Simulation summary

| Compound | Symmetry | System | Functional | Result |
|---|---|---|---|---|
| (110)-oriented BaIn$_2$Y surface | P4/mmm, tetragonal | 13.8-Å-thick slab | WC | work function φ 3.12 eV |
| (100)-oriented Al$_4$GaPSb$_4$ surface | Imm2, orthorhombic | 4.3-Å-thick slab | DFT (PBEsol) | E$_{surf}$ 0.53 J/m^2 |